Simulation summary

PBE+D3(BJ) run on hexagonal tantalum tungsten molybdenum selenide TaWMo2Se8 in #187 finished: lattice constant a = 3.318 Å, lattice constant c = 25.40 Å, density = 8.150 g/cm³, mean distance to the nearest neighbour = 2.547 Å